First-principles data

## tetragonal CoPt2Sc3 (space group P4/mmm, no. 123)
HSE results
computed VBM–CBM gap: 0.00 eV

## monoclinic S2SeSr6Te3 (space group C2, no. 5), keeping the Ca6SeTe3S2 lattice
r²SCAN results
computed VBM–CBM gap: 1.56 eV

## cubic RuSZr (space group F-43m, no. 216)
r²SCAN results
computed VBM–CBM gap: 0.18 eV

## tetragonal AgVZr (space group P4/nmm, no. 129), under 7.5 GPa
r²SCAN-L results
computed VBM–CBM gap: 0.00 eV

## hexagonal FTeY (space group P63mc, no. 186), keeping the YSeF lattice
GGA-PBEsol results
computed VBM–CBM gap: 1.39 eV

## tetragonal Ag2Nb3 (space group I4/mmm, no. 139)
HSE results
computed VBM–CBM gap: 0.00 eV

## tetragonal AuLiNi6Pt4 (space group I4/mmm, no. 139), keeping the Pt4Pd6LiAu lattice
HSE12s results
computed VBM–CBM gap: 0.00 eV

## monoclinic BC2GaK2 (space group C2/m, no. 12)
HSEsol results
computed VBM–CBM gap: 0.00 eV